{"compound": "Nb4Ti3Ta2", "space_group": "Fmmm", "method": "HSE", "ΔHf [eV atom⁻¹]": 0.1}
{"compound": "SnIr2Sc3", "space_group": "P4/mmm", "method": "PET-OMat-S (machine-learned potential)", "ΔHf [eV atom⁻¹]": -0.9}
{"compound": "GaAu5CaGe", "space_group": "Imm2", "method": "rev-vdW-DF2", "remark": "doubtful: it includes the strain energy of another functional's geometry", "ΔHf [eV atom⁻¹]": -0.3}
{"compound": "PdNb2S6", "space_group": "C2/m", "method": "r2SCAN+SOC", "remark": "doubtful: it includes the strain energy of another functional's geometry", "ΔHf [eV atom⁻¹]": -1.0}
{"compound": "Mg6Zn3HgS2Te8", "space_group": "Cm", "method": "mBEEF", "remark": "doubtful: it includes the strain energy of another functional's geometry", "ΔHf [eV atom⁻¹]": -0.8}
{"compound": "MnMg2I6", "space_group": "P-31m", "system": "nanosheet, number of layers: 1", "method": "r²SCAN", "remark": "doubtful: it includes the strain energy of another functional's geometry", "ΔHf [eV atom⁻¹]": -1.2}
{"compound": "InHgPSe", "space_group": "R3m", "method": "r²SCAN", "ΔHf [eV atom⁻¹]": -0.3}
{"compound": "Hf2N", "space_group": "Pnnm", "method": "SevenNet-0 (machine-learned potential)", "ΔHf [eV atom⁻¹]": -1.3}
{"compound": "AuIr2Si2", "space_group": "I4/mmm", "method": "HSE", "remark": "doubtful: it includes the strain energy of another functional's geometry", "ΔHf [eV atom⁻¹]": -0.6}
{"compound": "CsHg2TlTe2Se2", "space_group": "C2", "method": "r²SCAN", "ΔHf [eV atom⁻¹]": -0.5}
{"compound": "ZrSc2Ba3O9", "space_group": "P-3m1", "method": "TM", "remark": "doubtful: it includes the strain energy of another functional's geometry", "ΔHf [eV atom⁻¹]": -3.1}
{"compound": "Pt2BaP3", "space_group": "P21/c", "method": "PET-OMat-S (machine-learned potential)", "ΔHf [eV atom⁻¹]": -0.9}